With transition-state theory on r2SCAN+rVV10 (no better than guessing on published processes), we obtain for the initial uptake of tricarbonyl(2,3-dimethylbutadiene)ruthenium after the inhibitor pyridine (100 Pa; a full layer wherever it stays) on adsorbate-free Cu(111) against model SiOCH (methylated a-SiO2, 2.8 Si-bound CH3 and 1.4 OH per square nanometre) (P_prec = 10 Pa) (remark: this method missed its lab check on sticking probabilities; first steps on ideal surfaces, not a film's selectivity; one patch of a glass that a learned potential made; the slab may have a lower form; this approach missed its lab check on selectivity; uptake on Cu(111) may be too low; uptake on SiOCH may be too low) a log10 of the uptake rate on Cu(111) over that on SiOCH (150 °C) of -26.8.